Computed values

Task: estimate the DD-PBE0 on HSE06 geometries result for a Sc-for-Hf substitution neighboring a Sc-for-Hf substitution (Sc_Hf–Sc_Hf) in monoclinic hafnium oxide (charge -1, spin 1/2, about C1 symmetry, nucleus: Hf with 7 O at 2.04 to 2.23 Å, 2.21 Å from the atom with the most spin) (remark: this charge is never the stable one; the isotropic part lacks core polarization).
Answer: ¹⁷⁷Hf isotropic hyperfine parameter a_iso -16.0 MHz and ¹⁷⁷Hf dipolar HFC A_dip (A∥ = A_iso + 2A_dip) -0.69 MHz